DFT results

- α-quartz SiO2, defect pair of H in an interstitial position and a Si vacancy, charge -1, C1 symmetry, atom: the defect's H, with 1 O as neighbours: r2SCAN meta-GGA (remark: may depend on the cell's size and k-points) Einstein frequency along the stiffest axis (all other atoms fixed) 1979 cm^-1, Einstein wavenumber along the intermediate principal axis (all other atoms fixed) 1101 cm^-1, single-atom vibrational frequency in the softest direction with all other atoms frozen 1055 cm^-1